{"compound": "K2RhF8", "space_group": "C2/m", "method": "r²SCAN shifted to the HSE06 gap", "n_∞": 1.59, "optical dielectric constant": 2.54, "refractive index at 589 nm": 1.66, "long-wavelength Δn": 0.133, "birefringence Δn at 589 nm": 0.156, "optical absorption edge at 1 μm⁻¹ (direct transitions only) [eV]": 2.42}
{"compound": "cubic CdPb3F8", "space_group": "Pm-3m, cubic", "method": "r²SCAN shifted to the HSE06 gap", "n_∞": 1.77, "optical dielectric constant": 3.14, "refractive index at 589 nm": 1.80, "Abbe number (ν_d)": 37, "optical absorption edge at 1 μm⁻¹ (direct transitions only) [eV]": 5.66, "theoretical absorption threshold measured from the band-gap energy [eV]": 0.02}
{"compound": "monoclinic ULa2Rb2S6", "space_group": "C2/m, monoclinic", "method": "r²SCAN+rVV10 shifted to the HSE06 gap", "n_∞": 2.02, "optical dielectric constant": 4.09, "refractive index at 589 nm": 2.09, "long-wavelength Δn": 0.150, "birefringence Δn at 589 nm": 0.178, "optical absorption edge at 1 μm⁻¹ (direct transitions only) [eV]": 3.47}
{"compound": "monoclinic Bi2NdCs3Te6", "space_group": "C2/m, monoclinic", "method": "r²SCAN+rVV10 shifted to the HSE06 gap", "n_∞": 2.95, "optical dielectric constant": 8.71, "refractive index at 589 nm": 3.64, "long-wavelength Δn": 0.275, "birefringence Δn at 589 nm": 0.673, "optical absorption edge at 1 μm⁻¹ (direct transitions only) [eV]": 2.47}
{"compound": "tetragonal Bi2Pd4Hf3Sb2", "space_group": "I-42m, tetragonal", "method": "r²SCAN shifted to the HSE06 gap", "n_∞": 4.24, "optical dielectric constant": 18.0, "refractive index at 589 nm": 5.18, "long-wavelength Δn": 0.025, "birefringence Δn at 589 nm": 0.138, "optical absorption edge at 1 μm⁻¹ (direct transitions only) [eV]": 1.27}
{"compound": "trigonal AlHgKF6", "space_group": "P-31c, trigonal", "method": "r²SCAN shifted to the HSE06 gap", "n_∞": 1.44, "optical dielectric constant": 2.08, "refractive index at 589 nm": 1.45, "long-wavelength Δn": 0.042, "birefringence Δn at 589 nm": 0.045, "Abbe number (ν_d)": 61}
{"compound": "triclinic AgSrP3O9", "space_group": "P-1, triclinic", "method": "r²SCAN shifted to the HSE06 gap", "n_∞": 1.63, "optical dielectric constant": 2.65, "refractive index at 589 nm": 1.64, "long-wavelength Δn": 0.026, "birefringence Δn at 589 nm": 0.027, "Abbe number (ν_d)": 73}
{"compound": "HgCrO4", "space_group": "P21/c", "method": "r²SCAN shifted to the HSE06 gap", "n_∞": 2.25, "optical dielectric constant": 5.08, "refractive index at 589 nm": 2.39, "long-wavelength Δn": 0.115, "birefringence Δn at 589 nm": 0.143, "Abbe number (ν_d)": 12}
{"compound": "AlVO4", "space_group": "Cmcm", "method": "r²SCAN shifted to the HSE06 gap", "n_∞": 2.05, "optical dielectric constant": 4.18, "refractive index at 589 nm": 2.10, "long-wavelength Δn": 0.085, "birefringence Δn at 589 nm": 0.086, "Abbe number (ν_d)": 26}
{"compound": "hexagonal Ba7Cl2F12", "space_group": "P-6, hexagonal", "method": "r²SCAN shifted to the HSE06 gap", "n_∞": 1.61, "optical dielectric constant": 2.58, "refractive index at 589 nm": 1.62, "long-wavelength Δn": 0.002, "birefringence Δn at 589 nm": 0.002, "Abbe number (ν_d)": 72}
{"compound": "triclinic C5H13KN2O9P2", "space_group": "P-1, triclinic", "method": "r²SCAN+rVV10 shifted to the HSE06 gap", "n_∞": 1.61, "optical dielectric constant": 2.58, "refractive index at 589 nm": 1.62, "long-wavelength Δn": 0.099, "birefringence Δn at 589 nm": 0.106, "Abbe number (ν_d)": 55}
{"compound": "CsNaNpBr6", "space_group": "P-31c", "method": "r²SCAN+rVV10 shifted to the HSE06 gap", "n_∞": 1.69, "optical dielectric constant": 2.87, "refractive index at 589 nm": 1.73, "long-wavelength Δn": 0.000, "birefringence Δn at 589 nm": 0.002, "Abbe number (ν_d)": 24}
{"compound": "C9H7AgN2", "space_group": "P21", "method": "r²SCAN+rVV10 shifted to the HSE06 gap", "n_∞": 1.89, "optical dielectric constant": 3.58, "refractive index at 589 nm": 1.97, "long-wavelength Δn": 0.392, "birefringence Δn at 589 nm": 0.476, "Abbe number (ν_d)": 15}
{"compound": "monoclinic UTl4Se4", "space_group": "C2/m, monoclinic", "method": "r²SCAN+rVV10 shifted to the HSE06 gap", "n_∞": 2.81, "optical dielectric constant": 7.89, "refractive index at 589 nm": 3.10, "long-wavelength Δn": 0.040, "birefringence Δn at 589 nm": 0.049, "optical absorption edge at 1 μm⁻¹ (direct transitions only) [eV]": 2.26}
{"compound": "trigonal SnInTe3", "space_group": "P-31m, trigonal", "method": "r²SCAN+rVV10 shifted to the HSE06 gap", "n_∞": 3.51, "optical dielectric constant": 12.3, "refractive index at 589 nm": 4.43, "long-wavelength Δn": 0.518, "birefringence Δn at 589 nm": 1.839, "optical absorption edge at 1 μm⁻¹ (direct transitions only) [eV]": 1.26}
{"compound": "NiSb2O6", "space_group": "P321", "method": "r²SCAN+U shifted to the HSE06 gap", "n_∞": 2.06, "optical dielectric constant": 4.26, "refractive index at 589 nm": 2.15, "long-wavelength Δn": 0.052, "birefringence Δn at 589 nm": 0.045, "optical absorption edge at 1 μm⁻¹ (direct transitions only) [eV]": 2.53}
{"compound": "InVO4", "space_group": "C2/m", "method": "r²SCAN shifted to the HSE06 gap", "n_∞": 2.20, "optical dielectric constant": 4.84, "refractive index at 589 nm": 2.31, "long-wavelength Δn": 0.239, "birefringence Δn at 589 nm": 0.333, "Abbe number (ν_d)": 13}
{"compound": "monoclinic Na3VSiO7B", "space_group": "P21/m, monoclinic", "method": "r²SCAN+U shifted to the HSE06 gap", "n_∞": 1.72, "optical dielectric constant": 2.96, "refractive index at 589 nm": 1.76, "long-wavelength Δn": 0.119, "birefringence Δn at 589 nm": 0.131, "Abbe number (ν_d)": 27}
{"compound": "Rb2YBiSe4", "space_group": "P2/m", "method": "r²SCAN+rVV10 shifted to the HSE06 gap", "n_∞": 2.58, "optical dielectric constant": 6.64, "refractive index at 589 nm": 2.85, "long-wavelength Δn": 0.215, "birefringence Δn at 589 nm": 0.340, "optical absorption edge at 1 μm⁻¹ (direct transitions only) [eV]": 2.73}
{"compound": "α-GdB3O6", "method": "r²SCAN shifted to the HSE06 gap", "n_∞": 1.69, "optical dielectric constant": 2.85, "refractive index at 589 nm": 1.70, "long-wavelength Δn": 0.062, "birefringence Δn at 589 nm": 0.064, "Abbe number (ν_d)": 94}
{"compound": "La2MoO6", "space_group": "P21/c", "method": "r²SCAN shifted to the HSE06 gap", "n_∞": 2.17, "optical dielectric constant": 4.72, "refractive index at 589 nm": 2.25, "long-wavelength Δn": 0.064, "birefringence Δn at 589 nm": 0.074, "Abbe number (ν_d)": 19}
{"compound": "triclinic Ni2HTeO6", "space_group": "P1, triclinic", "method": "r²SCAN+U shifted to the HSE06 gap", "n_∞": 2.22, "optical dielectric constant": 4.93, "refractive index at 589 nm": 2.73, "long-wavelength Δn": 0.454, "birefringence Δn at 589 nm": 1.249, "optical absorption edge at 1 μm⁻¹ (direct transitions only) [eV]": 2.14}
{"compound": "trigonal RhSrTeO6", "space_group": "P-31c, trigonal", "method": "r²SCAN shifted to the HSE06 gap", "n_∞": 2.14, "optical dielectric constant": 4.58, "refractive index at 589 nm": 2.38, "long-wavelength Δn": 0.297, "birefringence Δn at 589 nm": 1.386, "optical absorption edge at 1 μm⁻¹ (direct transitions only) [eV]": 1.89}
{"compound": "TlNbV2O8", "space_group": "Pnma", "method": "r²SCAN shifted to the HSE06 gap", "n_∞": 2.18, "optical dielectric constant": 4.75, "refractive index at 589 nm": 2.28, "long-wavelength Δn": 0.040, "birefringence Δn at 589 nm": 0.036, "Abbe number (ν_d)": 16}